Computed values

Q: What does PW91 give for ordered Hf0.25Zr0.25Ti0.5Te2 (P2/m) (remark: doubtful)?
A: The DOS near E_F (about ±0.4 eV) is 0.389 states/eV per atom.

Task: estimate the PBEsol result for Nb3WO8 (Immm) (-0.5% uniaxial strain parallel to [010]).
Answer: DOS near E_F (about ±0.4 eV) 0.459 states/eV per atom, E(ε) − E(0) 0.511 meV/atom and uniaxial stress (+ tensile, − compressive) -2.650 GPa

Task: estimate the r²SCAN result for CoNi4Si10 (I4/mmm) (-3% uniaxial strain parallel to [100]).
Answer: DOS near E_F (about ±0.4 eV) 0.203 states/eV per atom

Task: estimate the r²SCAN result for LaIr3 (R-3m) (+1% uniaxial strain parallel to [1-100]) (remark: doubtful: the cells may differ in a second way, such as a distortion that only some of them made, so their differences needn't come from the stated change).
Answer: DOS near E_F (about ±0.4 eV) 0.819 states/eV per atom, E(ε) − E(0) -0.206 meV/atom and uniaxial stress (+ tensile, − compressive) 1.073 GPa

Q: What does LDA give for ordered TiPtGe0.5Si0.5 (Pmn21) (remark: doubtful: the average over energy may be far from the value at the Fermi level itself, and can even change the other way)?
A: The DOS near E_F (about ±0.4 eV) is 0.468 states/eV per atom.

Q: What does PBE give for Ru3AuAlB7 (Pm) (ε_biax = -1% in the (001) plane)?
A: The DOS near E_F (about ±0.4 eV) is 0.265 states/eV per atom.

Q: What does PBEsol give for CsGa7 (R-3m) (-3% uniaxial strain along [1-100])?
A: The DOS near E_F (about ±0.4 eV) is 0.156 states/eV per atom, the E(ε) − E(0) is 4.719 meV/atom and the uniaxial stress (+ tensile, − compressive) is -2.181 GPa.

Q: What does PBEsol give for LaThW2B8 (Amm2) (ε_biax = +1.5% in the (001) plane)?
A: The DOS near E_F (about ±0.4 eV) is 0.251 states/eV per atom, the E(ε) − E(0) is 8.030 meV/atom and the average in-plane stress (σ_xx + σ_yy)/2 (tensile > 0) is 7.284 GPa.

Q: What does WC give for Cu3Si4O12 (Im-3)?
A: The DOS near E_F (about ±0.4 eV) is 0.334 states/eV per atom, the spin polarization near the Fermi level is 34.92 % and the largest single-site spin moment (m_max) is 0.193 μ_B.

Q: What does LDA give for V13Cu3 (P4/mmm)?
A: The DOS near E_F (about ±0.4 eV) is 1.233 states/eV per atom.

Task: estimate the r²SCAN+rVV10 result for AuCu5Sn6 (P-3m1).
Answer: DOS near E_F (about ±0.4 eV) 0.306 states/eV per atom

Task: estimate the PBEsol result for La3Ni4Si4 (Immm) (ε_biax = +0.5% in the (001) plane).
Answer: DOS near E_F (about ±0.4 eV) 0.797 states/eV per atom, E(ε) − E(0) 0.314 meV/atom and average in-plane stress (σ_xx + σ_yy)/2 (tensile > 0) 0.764 GPa

Q: What does PBEsol give for ordered In0.5Al0.5Sb (Cm) (+1% uniaxial strain parallel to [010])?
A: The DOS near E_F (about ±0.4 eV) is 0.525 states/eV per atom, the E(ε) − E(0) is 0.365 meV/atom and the uniaxial stress (+ tensile, − compressive) is 0.375 GPa.

Q: What does PBE give for Ca2V2O5 (Pbam) (-2.4% uniaxial strain parallel to [100]) (remark: not the ground state)?
A: The DOS near E_F (about ±0.4 eV) is 0.515 states/eV per atom, the spin polarization near the Fermi level is 56.89 %, the largest single-site spin moment (m_max) is 1.519 μ_B, the E(ε) − E(0) is 2.755 meV/atom and the uniaxial stress (+ tensile, − compressive) is -2.897 GPa.

Q: What does LDA give for Hf6CN5 (P-3m1) (-0.5% uniaxial strain along [1-100])?
A: The DOS near E_F (about ±0.4 eV) is 0.276 states/eV per atom.

Q: What does PBE give for Ta3Co8Al (C2/m) (at 3 GPa)?
A: The DOS near E_F (about ±0.4 eV) is 0.681 states/eV per atom.